First-principles data

diamond cubic Si (space group Fd-3m), Mn on Si's site, charge +1, spin 1, about Td symmetry, nucleus: Mn with 4 Si at 2.48 to 2.49 Å, part of the defect and with the most spin by r²SCAN on HSE06 geometries (remark: may be spin-contaminated) -> net unpaired spin inside the atomic Voronoi polyhedron 3.701 electrons
4H-silicon carbide (space group P63mc, #186), complex formed by a B atom occupying a Si lattice site and an O interstitial, 4H polytype, charge 0, spin 1/2, on the hexagonal site of Si, about C1 symmetry, nucleus: Si with 4 C at 1.82 to 1.89 Å, 1.82 Å from the atom with the most spin, mean of 2 alike by PBEsol on HSE06 geometries -> net unpaired spin inside the atomic Voronoi polyhedron 0.018 electrons
monoclinic hafnia, Hf self-interstitial, charge +1, spin 1/2, about C1 symmetry, nucleus: Hf with 7 O at 2.04 to 2.25 Å, 5.26 Å from the atom with the most spin by r²SCAN on HSE06 geometries -> net unpaired spin inside the atomic Voronoi polyhedron 0.007 electrons
beta-silicon nitride (space group P63/m, #176), Ge atom occupying a N lattice site, charge +2, spin 1/2, on the N site with 3 Si at a mean 1.73 Å, about C1 symmetry, nucleus: Si with 3 N at 1.70 to 1.71 Å and 1 Ge at 2.23 Å, 2.23 Å from the atom with the most spin by PBEsol on HSE06 geometries (remark: this charge is never the stable one) -> net unpaired spin inside the atomic Voronoi polyhedron 0.028 electrons
α-quartz silica, C atom occupying an O lattice site, charge +1, spin 1/2, about C1 symmetry, nucleus: Si with 4 O at 1.59 to 1.67 Å, 2.84 Å from the atom with the most spin by r²SCAN on HSE06 geometries (remark: this charge is never the stable one) -> net unpaired spin inside the atomic Voronoi polyhedron 0.008 electrons